DFT results

With PBE, we obtain for a sheet of InAlSTe2 a lattice parameter a of 3.928 Å and a separation of the outermost nuclei along the surface normal of 6.706 Å.
With PBEsol, we obtain for orthorhombic Co2Pd (Immm, orthorhombic) a lattice parameter a of 2.588 Å, a lattice parameter b of 3.494 Å and a c lattice constant of 7.917 Å.
Calculations on BeHg2Zn (P21) with PBEsol yield a lattice parameter a of 4.705 Å, a lattice parameter b of 4.807 Å, a c lattice constant of 6.348 Å, a ρ of 11.18 g/cm3, an average nearest-neighbor distance of 2.425 Å and a β (conventional cell) of 100.3 degrees.
Calculations on the S(N) defect (5-fold site) in tetragonal Ta4N5 (I4/m, tetragonal) (1 out of 20) with PBEsol yield a lattice parameter a of 6.852 Å, a c lattice constant of 4.311 Å, a mean distance between the dopant and its 5 nearest neighbours of 2.428 Å and a relative change in mean atomic volume of 2.116 %.
With PBE, we obtain for tetragonal BaCa2NSb (P4/mmm, tetragonal) a lattice parameter a of 4.987 Å.
Calculations on Sb4SeTe5 (P-1) with r2SCAN yield a lattice parameter a of 4.262 Å, a lattice parameter b of 7.368 Å and a c lattice constant of 10.89 Å.
With PBE, we obtain for the Zr(Sc) defect (site 2 of 2) in tetragonal ordered Sc0.75Al0.25N (I4/mmm, tetragonal) (1 out of 12) a lattice parameter a of 4.460 Å, a c lattice constant of 8.777 Å, a mean distance between the dopant and its 6 nearest neighbours of 2.237 Å and a relative change in mean atomic volume of 0.253 %.
With PBEsol, we obtain for orthorhombic Cu2Al3 (Immm, orthorhombic) a lattice parameter a of 2.732 Å, a lattice parameter b of 3.623 Å and a c lattice constant of 13.96 Å.